Q: What does r2SCAN give for the (110) surface of Pd7Ga in Fm-3m?
A: The E_vac − E_F is 4.74 eV.

Task: estimate the r2SCAN result for B20 RuGe(100) in P2₁3, #198.
Answer: E_vac − E_F 4.60 eV

Q: What does r2SCAN give for C14 ZrFe₂(101̄2) in P6₃/mmc, #194?
A: The E_vac − E_F is 3.50 eV.

Q: What does r2SCAN give for the (113) surface of HoFeAl5 in P4/mmm?
A: The E_vac − E_F is 4.03 eV.

Q: What does r2SCAN give for the (114) surface of HfMn2Ga5 in I4/mmm?
A: The E_vac − E_F is 4.39 eV.

Task: estimate the r2SCAN result for B1 Fe2 Ni1(111) in Pnma, #62.
Answer: E_vac − E_F 4.15 eV

Task: estimate the r2SCAN result for Ag1 Au2 Ba2(100) in C2/m, #12.
Answer: E_vac − E_F 2.53 eV

Q: What does r2SCAN give for Gd1 Ge2 Li1 Zn2(0001) in P6₃/mmc, #194?
A: The E_vac − E_F is 3.57 eV.

Task: estimate the r2SCAN result for In7 Sr2(202̄1) in P3̄m1, #164.
Answer: E_vac − E_F 3.64 eV

Task: estimate the r2SCAN result for C3 O2 Ti6(101̄) in C2/m, #12.
Answer: E_vac − E_F 3.17 eV

Q: What does r2SCAN give for the (111) surface of Ti2Sn3 in Cmce?
A: The E_vac − E_F is 4.48 eV.

Q: What does r2SCAN give for B19 TiPd(111) in Pmma, #51?
A: The E_vac − E_F is 4.04 eV.

Q: What does r2SCAN give for tau7-Fe₂Al₃Si₃(100) (treated as non-magnetic)?
A: The E_vac − E_F is 4.35 eV.

Task: estimate the r2SCAN result for Sn3 Zr5(101̄2) in P6₃/mcm, #193.
Answer: E_vac − E_F 4.04 eV

Q: What does r2SCAN give for Cr3Si-type Ti₃Hg(321)?
A: The E_vac − E_F is 3.68 eV.

Q: What does r2SCAN give for the (14-50) surface of Mn4Co3 in R-3?
A: The E_vac − E_F is 4.48 eV.

Q: What does r2SCAN give for Nd3 Th8(011̄5) in R3̄m, #166?
A: The E_vac − E_F is 3.34 eV.

Q: What does r2SCAN give for B2 Co1 Ta2(103) in Immm, #71?
A: The E_vac − E_F is 4.08 eV.

Task: estimate the r2SCAN result for Co4 Fe5 Ge1(001) in C2/m, #12.
Answer: E_vac − E_F 4.60 eV

Task: estimate the r2SCAN result for Cu1 Ga1 Hf1(112̄4) in P6₃/mmc, #194.
Answer: E_vac − E_F 4.08 eV

Q: What does r2SCAN give for Ag2 Ta1(101̄1) in P6/mmm, #191?
A: The E_vac − E_F is 4.38 eV.

Q: What does r2SCAN+rVV10 give for As1 S1 Zr1(101) in P4/nmm, #129?
A: The E_vac − E_F is 4.70 eV.

Q: What does r2SCAN give for the (201) surface of V2RuB2 in P4/mbm?
A: The E_vac − E_F is 4.83 eV.

Task: estimate the r2SCAN result for In1 Mg1 Sc1(112̄0) in P6₃/mmc, #194.
Answer: E_vac − E_F 4.05 eV